Q: What does PBEsol on r2SCAN geometries give for slip by 1/2[1-10] on the (111) plane in boron monoarsenide (BAs) (F-43m, No. 216) (shuffle plane, n-type with a carrier density of 10×10²⁰ cm⁻³) (remark: not checked against measurements)?
A: The unstable stacking fault energy (relaxed only along the normal) is 2527 mJ/m².